Within hybrid DFT (HSE06), PbMgMnBr₆ (space group P3̄1c) is found to have a calculated band gap of 4.00 eV.
Within DFT (r2SCAN), Sc4IrAg3 (space group R-3m) is found to have an avg. Bader charge (Sc) of 1.57 e, an avg. Bader charge (Ir) of -2.45 e and an avg. Bader charge (Ag) of -1.28 e.
Within DFT (r2SCAN), BaEuCu₂P₂ (space group P3̄m1) is found to have a V/N of 21.3 Å³ per atom.
Rb₂TlTaO₄ (space group I4̄) was studied in DFT (r2SCAN), where its ΔE_hull equals 71 meV/atom, its cohesive energy Ec equals 5.02 eV per atom, its mass density equals 5.80 g/cm3 and its energy of formation including the spin-orbit interaction equals -2.137 eV per atom.